* (321) Ni<sub>3</sub>Sb<sub>4</sub>Zr<sub>3</sub> surface (I-43d), no spin: r2SCAN (remark: may be polar) surface energy γ 1.39 J/m^2